Simulation summary

DD-PBE0 run on self-trapped holes (a peroxide at charge +2) in amorphous Ga-Zn oxide (Ga:Zn = 5:1), mean over sites at the top of the valence band, Fermi level at the conduction band minimum, against the perfect film (remark: a learned potential made the glass; not checked against measurements, and a related check on crystals missed) finished: formation energy (charge +2) = 6.25 eV
HISS run on near-interface oxygen interstitial in a-HfO₂/ML-WSe₂, 6.8 Å into the amorphous HfO2 from interface 2, bonded to 3 Hf at charge 0, bonded to 3 Hf at charge -2, Fermi level at the VBM of monolayer WSe2, against O2 molecules (remark: one site in one model; its depth differs with its charge; not checked against measurements) finished: formation energy (charge -2) = -0.70 eV
optB88-vdW//rev-vdW-DF2 run on SiF₃ adsorbed on silicon-terminated IrSi(011) (lattice axes b < a < c) with a precoverage of 15.3 Si per nm², 1.57 nm² cell (remark: the same calculation in rev-vdW-DF2 missed its lab check on clean surfaces; the surface itself rearranges; the layer is metastable) finished: formation energy (against HF(g), SiH4(g) and H2(g)) = -5.15 eV, change in adsorption energy from the clean surface (positive if weaker) = 0.08 eV
RPBE//rev-vdW-DF2 run on acac adsorbed on Ir(100), acac: acetylacetonate (remark: the same calculation in rev-vdW-DF2 missed its lab check) finished: formation energy (against CH4(g), H2O(g) and H2(g)) = 6.08 eV
rev-vdW-DF2 run on CH3CO adsorbed on Al-terminated NiAl(100) (remark: this method missed its lab check) finished: formation energy (against CH4(g), H2O(g) and H2(g)) = 0.31 eV
r2SCAN meta-GGA run on C atom in an interstitial position near the boundary between nitrided SiO₂ and 4H-SiC polar faces, 5.6 Å into the amorphous SiO2 from interface 1, the Si face, (0001), of 4H-SiC against nitrided SiO2, bonded to 1 O + 1 Si at charge +2, bonded to 1 O + 2 Si at charge -1, Fermi level at the VBM of 4H-SiC, against graphite (remark: one site in one model; includes a wider rearrangement of the stack; not converged with the cell's size; not checked against measurements) finished: formation energy (charge +2) = 5.81 eV
r2SCAN meta-GGA run on V_Ge near the interface of HfO₂/SiO₂ on Si₀.₅Ge₀.₅(001) strained to Si, 1.7 Å into the Si0.5Ge0.5 from interface 1, the upper (001) face of Si0.5Ge0.5 against SiO2, at a site bonded to 4 Si, Fermi level at the VBM of Si0.5Ge0.5, against Ge (remark: one site in one model; includes a wider rearrangement of the stack; not checked against measurements) finished: formation energy (charge 0) = 3.03 eV, formation energy (charge -1) = 3.03 eV
r2SCAN+rVV10//rev-vdW-DF2 run on CH₃O/Ru(0001) precovered with tmm at a density of 2.9 nm⁻², 1.02 nm² cell, tmm: trimethylenemethane (remark: the same calculation in rev-vdW-DF2 missed its lab check on clean surfaces) finished: formation energy (against CH4(g), H2O(g) and H2(g)) = 0.78 eV, change in adsorption energy from the clean surface (positive if weaker) = 0.46 eV
HSE06 (relaxed in HSE06) run on interstitial N₂ molecule in 2:1:2 amorphous In-Ga-Zn oxide (ratio In:Ga:Zn), at a site beside a void where it rests at charge 0 as an N2 molecule, with N bonded to no metal, and N bonded to no metal, Fermi level at the conduction band minimum, against N2 gas (remark: a learned potential made the glass; not checked against measurements; without dispersion; one site in one model; includes a lasting rearrangement of the glass) finished: formation energy (charge 0) = 1.66 eV
RPBE//rev-vdW-DF2 run on CH₂ adsorbed on the (111) face of rhodium after preadsorption of 1.9 C5H4CH3 groups per nm², 1.57 nm² cell (remark: the same calculation in rev-vdW-DF2 missed its lab check on clean surfaces) finished: formation energy (against CH4(g) and H2(g)) = 1.26 eV
HSE06 hybrid DFT run on N vacancy close to the Al₀.₂₅Ga₀.₇₅N(0001)/Al₂O₃ interface, 0.9 Å into the Al0.25Ga0.75N from interface 2, the N face, (000-1), of Al0.25Ga0.75N against Al2O3, at a site bonded to 1 Al + 3 Ga, Fermi level at the VBM of Al0.25Ga0.75N, against N2 molecules (remark: one site in one model; the defect moves or rebonds away from this site; includes a wider rearrangement of the stack; not converged with the cell's size; not checked against measurements) finished: formation energy (charge +3) = -2.56 eV
RPBE//rev-vdW-DF2 run on AlH(CH₃)₂Cl adsorbed on the Al/Ru-terminated RuAl(110) surface (remark: the same calculation in rev-vdW-DF2 missed its lab check; some starts fell apart, so it may be short-lived) finished: formation energy (against Al(s), CH4(g), HCl(g) and H2(g)) = -0.51 eV
HISS run on silicon vacancy (V_Si) in the vicinity of the Si(111)-SiO₂ interface, 3.8 Å into the Si from interface 2, at a site bonded to 4 Si, Fermi level at the VBM of Si, against Si (remark: one site in one model; the defect moves or rebonds away from this site; not checked against measurements) finished: formation energy (charge +2) = 3.01 eV
r2SCAN+rVV10//rev-vdW-DF2 run on HfH(NH) adsorbed on the Hf/N-terminated HfN(100) surface (remark: the same calculation in rev-vdW-DF2 missed its lab check) finished: formation energy (against Hf(s), NH3(g) and H2(g)) = -1.41 eV
HISS run on interstitial H near the interface of orthorhombic Hf0.5Zr0.5O2(100) on amorphous Al2O3, 5.4 Å into the amorphous Al2O3 from interface 2, bonded to 1 O at charge +1, bonded to 2 Al at charge -1, Fermi level at the VBM of orthorhombic Hf0.5Zr0.5O2, against H2 molecules (remark: one site in one model; not checked against measurements) finished: formation energy (charge +1) = -3.60 eV, formation energy (charge 0) = 2.67 eV
optB88-vdW//rev-vdW-DF2 run on Al(CH3CH(CH2)CH3)(Me-amd) adsorbed on Al/Cu-terminated θ-CuAl2(101), Me-amd: N,N'-dimethylacetamidinate (remark: the same calculation in rev-vdW-DF2 missed its lab check) finished: formation energy (against Al(s), CH4(g), NH3(g) and H2(g)) = 4.22 eV
RPBE//rev-vdW-DF2 run on C2H5 adsorbed on Mo(110) precovered with 1.8 CH2CHCHCH2 per nm², 1.12 nm² cell (remark: the same calculation in rev-vdW-DF2 missed its lab check on clean surfaces; the layer has a lower arrangement that the search missed) finished: formation energy (against CH4(g) and H2(g)) = 1.58 eV, change in adsorption energy from the clean surface (positive if weaker) = 0.26 eV
optB88-vdW//rev-vdW-DF2 run on SiHCl₂ adsorbed on the PF₃-precovered Si-terminated CoSi₂(111) surface (1.8 PF₃/nm²), 1.12 nm² cell (remark: the same calculation in rev-vdW-DF2 missed its lab check on clean surfaces) finished: formation energy (against HCl(g), SiH4(g) and H2(g)) = -2.64 eV, change in adsorption energy from the clean surface (positive if weaker) = 0.01 eV
HSE06 (relaxed in HSE06) run on interstitial Cl in amorphous InGaZnO4 (cooled at 270 K/ps), at a site where it rests at charge -1 as a chloride ion, with Cl bonded to Zn at 2.38 Å, Zn at 2.40 Å, In at 2.75 Å, Fermi level at the conduction band minimum, against ½Cl2 (remark: a learned potential made the glass; not checked against measurements; one site in one model) finished: formation energy (charge -1) = -0.97 eV
DD-PBE0 run on F on O's site in amorphous In-Ga-Zn oxide (In:Ga:Zn = 1:4:1), at an O site originally bonded to Ga at 1.81 Å, Ga at 1.91 Å, In at 2.12 Å, Fermi level at the conduction band minimum, against ½F2 and ½O2 (remark: a learned potential made the glass; not checked against measurements; one site in one model) finished: formation energy (charge +1) = -0.59 eV
RPBE//rev-vdW-DF2 run on H atom adsorbed on the mixed Al/Co-terminated CoAl(110) surface with 6.6 H/nm² preadsorbed, 0.91 nm² cell (remark: the same calculation in rev-vdW-DF2 missed its lab check on clean surfaces) finished: formation energy (against H2(g)) = -0.48 eV, change in adsorption energy from the clean surface (positive if weaker) = 0.12 eV
HISS run on O vacancy near the interface of HfO2/SiO2 on Si(001) (model 2), 1.6 Å into the amorphous SiO2 from interface 3, the second interface of SiO2 with HfO2, at a site bonded to 1 Hf + 2 Si, Fermi level at the VBM of Si, against O2 molecules (remark: one site in one model; the defect moves or rebonds away from this site; not converged with the cell's size; not checked against measurements) finished: formation energy (charge +2) = 6.39 eV
HSE06 hybrid DFT run on C on Hf's site near the interface of amorphous HfO2 on amorphous InGaZn4O7, 1.2 Å into the amorphous HfO2 from interface 1, at a site bonded to 5 O, Fermi level at the VBM of amorphous InGaZn4O7, against graphite and hcp Hf (remark: one site in one model; includes a wider rearrangement of the stack; a hybrid's energy for a metal is a doubtful reference; not checked against measurements) finished: formation energy (charge +2) = 3.44 eV, formation energy (charge +1) = 5.72 eV
HSE06 (relaxed in HSE06) run on interstitial fluorine in amorphous indium gallium zinc oxide (In:Ga:Zn = 10:1:1), at a site where it rests at charge -1 as a fluoride ion, with F bonded to In at 2.04 Å, In at 2.08 Å, Fermi level at the conduction band minimum, against ½F2 (remark: a learned potential made the glass; not checked against measurements; one site in one model) finished: formation energy (charge -1) = -2.98 eV